First-principles data

With HSE06, we obtain for an O vacancy with added N near the interface of amorphous SiO2 on amorphous InGaZnO4 (3.3 Å into the amorphous InGaZnO4 from interface 1) (remark: one site in one model; one charge is only metastable; the glass itself may hold the carrier; the passivant doesn't stay bonded at the defect; includes a wider rearrangement of the stack; an unsure charge correction; this method missed its lab check) a thermodynamic transition level ε(+5/+4) relative to the valence band maximum of amorphous InGaZnO4 of 3.24 eV.